First-principles data

mBJ gives RbKO$_{2}$ (C2/c) ([001] axis strained uniaxially by +2.25%) a calculated lowest direct band-gap energy E$_{dir}$ of 5.480 eV.
PBEsol predicts that PdAgN$_{2}$ (R$\bar{3}$m) has a density of states N(E) averaged over approximately E$_{F}$ ± 0.2 eV of 0.863 states/eV per atom, an average Fermi velocity of 2.582 10⁵ m/s, an isotropic shear modulus μ (Hill approximation) of 38.32 GPa, a VRH-averaged elastic modulus E of 107.2 GPa, a c$_{11}$ of 207.9 GPa and a c$_{12}$ of 140.8 GPa.
PBEsol predicts that RbCsK$_{3}$F$_{5}$ (Cm) has a static ε$_{r}$ of 7.7.
r2SCAN gives In$_{2}$Ga$_{4}$P$_{3}$As$_{3}$ (P3m1) a calculated lowest direct band-gap energy E$_{dir}$ of 0.579 eV.
SevenNet-0 (machine-learned potential) gives Cs$_{2}$VMnF$_{6}$ (Fm$\bar{3}$m) a softest optical mode frequency at q = 0 (negative if unstable) of 79.64 cm-1.
PET-OMat-S (machine-learned potential) gives ZnGeN$_{2}$ (R$\bar{3}$m) a B$_{0}$ of 193 GPa.
PBEsol+U gives KLaHf$_{2}$O$_{6}$ (P4/mmm) a calculated band gap E$_{g}$ of 3.37 eV.
r2SCAN+rVV10 predicts that Ag2ZrCl6 (R-3) (+1% biaxial strain in the (0001) plane) has an elastic strain energy of 0.572 meV atom⁻¹ and an average in-plane stress (tensile positive) of 0.384 GPa.